DFT results

interstitial F atom at the Ti(0001)/CoSi2(111) coincidence interface with Si termination on the CoSi2 side, 0.86 nm² of interface per solute atom, supercell with 7:12 surface cells, rotation angle 10.9°, in-plane strains in Ti of -2.2% and -2.2%; r²SCAN (remark: not checked against measurements; an idealized interface, with no sites tried inside the Ti; the partner has distorted; it has slipped into the other material's first layer; the host has moments that may be an artifact; the interface was relaxed in a higher electronic state); segregation energy from its most stable form, which pushes one Co off its site into an interstice, in bulk CoSi2 (negative if bound) (most stable site) -3.35 eV
interstitial F at the coincidence interface of Si-terminated CoSi2(111) with β-Si3N4(0001), most favourable interstitial site, a single solute atom per 0.49 nm², 4:1 in-plane cell ratio, misoriented by 0°, Si3N4 strained -1.2%/-1.2%; r²SCAN (remark: not checked against measurements; an idealized interface, with no sites tried inside the Si3N4; depends on the coverage, as the cell is narrow); segregation energy from its most stable form, which pushes one Co off its site into an interstice, in bulk CoSi2 (negative if bound) -1.81 eV